First-principles data

cubic Ni2SiO4 in Fd-3m, temperature: 300 | Boltzmann equation in the hybrid HSE06 | average phonon broadening relative to mode frequency at 300 K from the BTE with the HSE06 hybrid functional: 1.00 % | κ_C/(κ_P + κ_C) at 300 K (phonon BTE, HSE06): 1.69 %
GdAl(BO3)2 in Ibam, temperature: 300 | Boltzmann equation in the hybrid HSE06 | average phonon broadening relative to mode frequency at 300 K from the BTE with the HSE06 hybrid functional: 1.76 % | κ_C/(κ_P + κ_C) at 300 K (phonon BTE, HSE06): 7.11 %